Calculated properties

At the PBE+U level, Mn2YK3O6 [Pnnm] shows a maximum site-projected spin moment of 3.690 μB. At the PET-OMAD-S (machine-learned potential) level, Cu3Se2Te [P3m1] (+2% (0001) biaxial strain) shows an elastic strain energy of 6.115 meV/atom and an average in-plane normal stress (+ tensile, − compressive) of 2.378 GPa. At the optB88-vdW level, ordered Cd0.8Zn0.2Te [Imm2] (-3% (001) biaxial strain) shows an effective mass of electrons of 0.05 m_0. At the DFT (PBEsol) level, Pt6HfSi6 [P6/mmm] (at a pressure of 5 GPa) (remark: doubtful) shows a N(E) within ~0.4 eV of E_F of 0.446 states/eV per atom. At the DFT-LDA level, Pd3Fe [P4/mmm] (remark: not the ground state) shows a computed band gap of 0.00 eV. When Pd3Fe (Pm-3m) is measured, the band gap is 0 eV (a metal, no gap). At the RPBE level, PbSi5Ge6 [P3m1] (+2% uniaxial strain along [0001]) shows a N(E) within ~0.4 eV of E_F of 0.137 states/eV per atom, an elastic strain energy of 2.686 meV/atom and a σ_uniaxial (tensile > 0) of 1.900 GPa. According to optB88-vdW, ordered TiS1.5Te0.5 [P3m1] has a N(E) within ~0.2 eV of E_F of 0.637 states/eV per atom. At the SevenNet-0 (machine-learned potential) level, Fe2BiLaO6 [R3] (remark: without LO-TO splitting) shows a highest phonon wavenumber at q = 0 (without LO–TO splitting) of 600 cm-1. At the DFT (PBE) level, pyrite-type CdSe2 [Pa-3] shows a mean atomic volume of 25.6 Å^3/atom. At the rev-vdW-DF2 level, ordered In0.5Ga0.5O [P4mm] shows a mean atomic volume of 16.2 Å^3/atom. According to DFT-LDA, SnZnBeGeP4 [I-4] (+2.25% shear, axes [001] and [110]) has a reciprocal of the direction-averaged inverse hole effective mass of 0.221 m_0. According to SevenNet-0 (machine-learned potential), HfTiSiGeO8 [I-4m2] has a G_H of 77.84 GPa, a Hill-averaged Young's modulus of 207.6 GPa, an elastic constant C11 of 341.8 GPa, an elastic constant C12 of 92.73 GPa, an elastic constant C13 of 146.2 GPa and an elastic constant C33 of 446.9 GPa.